Computed values

- Al substituting for Cu at the asymmetric 37° grain boundary (-4 -3 5)/(-1 0 1) in θ-CuAl2, 1.73 antisite defects per nm², lowest-energy structure found: r²SCAN (remark: not checked against measurements) mean segregation energy per antisite atom (segregated state minus substitutional state in bulk CuAl2) -0.59 eV
- cleavage of the W(C2H4)(CO)3–CO bond in gas-phase W(C2H4)(CO)4: B2GP-PLYP-D3(BJ)//ωB97X-D3(BJ) (remark: not checked against measurements) bond dissociation energy at 0 K 2.01 eV
- reaction TaI5* + AlH3* → AlH3I* + TaI4* on the Al-terminated Al3Ta(110) surface: RPBE//rev-vdW-DF2 (remark: further bonds break past the saddle) activation barrier from reactants adsorbed at infinite separation 0.58 eV
- gas-phase electron-impact dissociative ionization BF2I + e⁻ → I⁺ + BF2 + 2e⁻: r²SCAN-D4//ωB97X-D3(BJ) (remark: not checked against measurements) thermochemical threshold at 0 K 13.82 eV
- hydroxylated monoclinic ZrO2(-111), with 4.5 bridging OH per nm², surface O atom (bonded to 3 Zr, and to Si of the adsorbate; 0.7 Å below the adsorbate-free surface's top heavy atom) beside reacted SiH2Cl2 (split into SiH2 (on O) and 2 × Cl (on Zr)), coverage 0.75 per nm²: HSE06 ΔSCF on r²SCAN+rVV10 geometries (remark: its lab check passed, but had no case like this; other products may be lower) binding energy E_b of the oxygen 1s level with respect to the vacuum level of the surface without adsorbates (calibrated to one measured line) 535.69 eV, ΔE_B(O 1s) relative to the substrate line 1.05 eV
- scandium trialuminide (Al3Sc) (Pm-3m, #221), Pd_Al defect: RPBE on r²SCAN geometries (remark: not checked against measurements) Pd impurity formation energy, referenced to bulk Pd and bulk Al -1.23 eV
- a-In-Ga-O (cation ratio In:Ga = 1:1), H atom (of a hydroxyl; nearest O at 0.999 and 1.64 Å; its O has Ga at 1.88 Å (which has 4 O), Ga at 2.12 Å (5 O), In at 2.39 Å (6 O)) at interstitial H (charge +1; as a hydroxyl; nearest metals Ga at 2.3 Å, Ga at 2.3 Å, Ga at 2.5 Å, Ga at 2.9 Å and In at 3.2 Å): r²SCAN (remark: such values missed their lab check, which had only other elements; a learned potential made the glass) ²H NMR quadrupolar coupling parameter C_Q 0.193 MHz, EFG tensor asymmetry 0.04
- gas-phase reaction Si(CH3)2(N(CH3)2)2 + C6H5OH → Si(CH3)2(OC6H5)(N(CH3)2) + HN(CH3)2, second reactant: a molecular model of a phenolic hydroxyl; surface modeled: an oxidised carbon mask, or a resist: r²SCAN-D4//ωB97X-D3(BJ) (remark: not checked against measurements; part of the path wasn't followed, so the barrier may be higher) enthalpic barrier at 298 K from infinitely separated reactants along the singlet reaction path 42.3 kJ mol⁻¹
- alpha-quartz silicon(IV) oxide (P3221, #154), (C_O–P_Si) defect complex, charge 0, spin 1/2, about C1 symmetry, nucleus: C with 1 P at 1.64 Å and 1 Si at 1.77 Å, part of the defect and with the most spin: r²SCAN on HSE06 geometries (remark: in a test radical the isotropic part was over 25% off the all-electron value) isotropic ¹³C hyperfine coupling constant 115 MHz, ¹³C anisotropic hyperfine parameter b (A∥ = a + 2b) 66.9 MHz
- gaseous CFBr3⁺, doublet, rearranged, cation of: tribromofluoromethane: ωB97X-D3(BJ) minimum Hirshfeld atomic spin population ρ_s(Br) 0.00, highest bromine atomic spin population (Hirshfeld) 0.49
- the aqueous reaction Cl2 + SiH2(SiH3)2 → HCl + SiHCl(SiH3)2, undissociated molecules at 1 mol/L in pure water, no explicit solvent: PBE0-D3(BJ)/SMD//B3LYP-D4 (remark: checked against only a few measurements) G(products) − G(reactants) at 25 °C -267.1 kJ mol⁻¹
- InGaZnO4 (P2/m), Ga on Zn's site next to a vacancy of Zn, Ga and Zn ordered in rows, charge 0, spin 1/2, about Cs symmetry, nucleus: In with 6 O at 2.13 to 2.24 Å, 2.22 Å from the atom with the most spin, mean of 2 alike: r²SCAN on HSE06 geometries (remark: this charge is never the stable one) e²Qq/h of ¹¹⁵In 180 MHz, Voronoi spin population of the atom -0.006 electrons
- substitutional F on the O site in amorphous In-Ga-O (In:Ga = 2:1), oxygen position formerly bound to gallium (1.83 Å) and indium (2.03, 2.11 Å), electron chemical potential at the CBM, atomic references ½F2 and ½O2: DD-PBE0 (remark: a learned potential made the glass; not checked against measurements; one site in one model) energy required to form the defect in charge state +1 -0.65 eV
- a-In–Ga–Zn–O with cation ratio In:Ga:Zn = 1:2:1, O atom (neighbours Ga at 1.83 Å (which has 4 O), Ga at 1.85 Å (4 O), Zn at 1.99 Å (5 O); 2.86 Å from the defect) at an O vacancy holding one H (charge +1; as H on metal; the missing O was bonded to 1 In, 2 Ga and 1 Zn; nearest metals Zn at 1.9 Å, In at 2.0 Å, Ga at 2.4 Å, Ga at 2.9 Å and Ga at 3.2 Å): r²SCAN (remark: such values missed their lab check; a learned potential made the glass; includes a lasting rearrangement of the glass) C_Q(¹⁷O) 5.62 MHz, EFG tensor asymmetry 0.25
- the gas-phase reaction CH3C(CH2)NCH2 → CH3CCH + CH2NH: CCSD(T)//PBE0-D3(BJ) (remark: not checked against measurements) enthalpy change for the reaction at 298 K 139.6 kJ mol⁻¹
- free-standing (010) slab of polar orthorhombic (Pca21) Hf0.5Zr0.5O2 with 4 cation layers, polar along c, Hf and Zr ordered in alternate layers, after adsorption of 2 H2O on each face of the 27 Å² cell: LDA on r²SCAN+rVV10 geometries (remark: not checked against measurements) energy above the monoclinic bulk (space group P21/c), with H2O referenced to the free molecule at 0 K -131.8 meV per cation, bulk energy of the parent phase with respect to monoclinic P21/c bulk 43.3 meV per cation
- aluminium arsenide (AlAs), Ru_Al defect, +1 charge state, 1 × 10²⁰ defects per cm³, excluding phonon scattering by free carriers: r²SCAN + T-matrix and Boltzmann transport (remark: this method missed its lab check on dopants that give free carriers) κ_L (300 K, defect mass perturbation only) 46.7 W/m-K
- TiSi2 (Fddd), Mo migration by the vacancy mechanism, on Ti's site, paired with a vacancy of Ti, axes a < b < c: r²SCAN molybdenum Bader net charge in the minimum-energy state 0.20 e, magnetic moment of the molybdenum atom in the minimum-energy configuration 0.0 Bohr magnetons, defect relaxation volume in the ground state -6.0 Å^3, d_min(Mo-Si) in the lowest-energy configuration 2.52 Å, d_min(Mo-Ti) in the lowest-energy configuration 3.17 Å
- TaC (Fm-3m), Co migration by the vacancy mechanism, on Ta's site, paired with a vacancy of Ta: RPBE on r²SCAN geometries (remark: the same calculation in r2SCAN missed its lab check) Q at fixed vacancy concentration 3.96 eV
- an isolated pair of neutral Ni and Zn atoms, lowest electronic state found, relative to the separate atoms: scalar-relativistic Hartree-Fock (remark: not checked against measurements) V(r = 0.6 Å) 690.4 eV, V(r = 0.7 Å) 412.2 eV, V(r = 0.8 Å) 250.2 eV, V(r = 0.9 Å) 152.3 eV, V(r = 1 Å) 94.43 eV, V(r = 1.1 Å) 60.86 eV
- clean Rh(111) surface, O atom (bonded to 3 Rh of the surface) of reacted H2O2 (split into O (on Rh) and H2O (on Rh)), adsorbed at an areal density of 1.01/nm²: RPBE ΔSCF on r²SCAN+rVV10 geometries (remark: not checked against measurements; other products may be lower) ΔBE(O 1s) vs. O bonded to H and O in H2O2(g), adsorbate-free work function added -5.72 eV
- Ni(CO)3 dissociation into Ni(CO)2 and CO on the Ni-terminated (100) surface of δ-Ni2Si (lattice axes b < a < c): rev-vdW-DF2 (remark: this method missed its lab check) intrinsic activation energy of the surface step, from the adsorbed reactant 0.37 eV
- TiN (Fm-3m), Si migration by the vacancy mechanism, on N's site, paired with a vacancy of N: r²SCAN silicon Bader net charge in the minimum-energy state -1.31 e, magnetic moment of the silicon atom in the minimum-energy configuration 0.0 Bohr magnetons, defect relaxation volume in the ground state 12.5 Å^3, d_min(Si-Ti) in the lowest-energy configuration 2.26 Å
- cobalt monoaluminide (CoAl) (Pm-3m, #221), glide by [001] on the (100) slip plane: LDA on r²SCAN geometries (remark: not checked against measurements) unstable stacking energy, atoms relaxed only perpendicular to the fault plane 2337 mJ/m²
- the reaction Ir(CH2CHCH2)3(g) + 51/2 O3(g) → Ir(s) + 9 CO2(g) + 51/2 O2(g) + 15/2 H2O(g): ωB97M(2) with measured sublimation enthalpies (remark: the same calculation in ωB97M-V missed its lab check) enthalpy of reaction at 298 K -103.55 eV
- otherwise clean Si(001)-2×1, with its top layer of Ge, reaction CH(CH3)2* → H* + C3H6(g) (β-hydride elimination; the group's β H atom goes to a surface Ge atom that is two bonds from its site) at the two atoms of one dimer (Ge-CH(CH3)2 and Ge-H), simulation box cross-sectional area: 2.36 nm2: r²SCAN+rVV10 TS bond length of the new H-Ge bond 1.61 Å, saddle-point distance R(C···H) of the bond broken in the reaction 1.94 Å, Ge-C distance at the transition state (a bond that the reaction breaks, shorter of two) 2.32 Å, Ge-C distance at the transition state (a bond that the reaction breaks, longer of two) 3.11 Å, lower bound on the imaginary frequency of the transition state 497 cm-1
- vapor-phase conversion of MoCl4 and AlI3 into MoCl3I and AlClI2 by exchange of ligands: r²SCAN-D4//ωB97X-D3(BJ) (remark: not checked against measurements) molar reaction enthalpy Δ_rH at T = 298 K -18.6 kJ mol⁻¹
- 4H-carborundum (P63mc, #186), (V_C–H_i) defect complex, 4H polytype, charge 0, spin 1/2, on the quasi-cubic site of C, about Cs symmetry, nucleus: Si with 1 H at 1.56 Å and 3 C at 1.86 to 1.88 Å, 3.26 Å from the atom with the most spin: HSE06 (remark: the isotropic part lacks core polarization) A_iso(²⁹Si) -158 MHz, ²⁹Si anisotropic hyperfine parameter b (with A∥ = a + 2b) -22.5 MHz
- surface reaction CCHCHCHC* + O* ⟶ CCHCHCC* + OH* on the Ru(10-15) slab: rev-vdW-DF2 (remark: not checked against measurements) reaction energy at infinite separation of the adsorbed species 0.55 eV
- cadmium(II) telluride (CdTe), Pt_Cd defect: r²SCAN+rVV10 closest platinum–tellurium distance, charge state 0 2.63 Å, Δr(Pt) from the lattice site, q = 0 0.19 Å, closest platinum–tellurium distance, charge state -1 2.64 Å, Δr(Pt) from the lattice site, q = -1 0.05 Å
- reaction MoO2Cl2* + B* → MoO2Cl* + BCl* on Mo(110) precovered with 23.2 B per nm², slab area 1.12 × 10⁻¹⁴ cm² per cell: optB88-vdW//rev-vdW-DF2 (remark: the same calculation in rev-vdW-DF2 missed its lab check on clean surfaces' barriers; the barrier may be far too high, as the path may not begin at the reactant's lowest pose) activation barrier from reactants adsorbed at infinite separation 2.33 eV
- rutile titanium(IV) oxide (P42/mnm, #136), (V_O–V_Ti) defect complex, charge -2, atom: O with 3 Ti at 1.77 to 2.05 Å, 4.0 Å from the defect: r²SCAN ΔSCF (remark: such values missed their lab check) O 1s core-level shift (CLS) referenced to the ideal bulk crystal 0.58 eV, initial-state contribution to the O 1s core-level shift relative to the perfect crystal 0.40 eV, final-state contribution to the O 1s core-level shift relative to the perfect crystal 0.18 eV